First-principles data

compound, system, method, remark, stable charge across the gap of Si [e]
regular near-interface Si–Si bond in SiO2/Si(001) model 3, "1.6 Å deep in the Si from interface 1, site with 1 O and 3 Si bonds", HISS, one site in one model; shallow levels aren't counted, 0.00
regular silicon-silicon bond near the interface of Si4O5N2 on Si(001), "0.1 Å from interface 2 in a-Si4O5N2, coordinated by 1 N and 3 Si", HSE, one site in one model; shallow levels aren't counted; a lower state of another sort isn't counted, 0.00
three-coordinate N bonded to three Si atoms in place of a dangling-bond Si near the HfO2/Si(001) boundary, 0.7 Å into the silicon from its lower (001) interface with HfO2 (interface 2), r²SCAN, one site in one model; shallow levels aren't counted, 0.00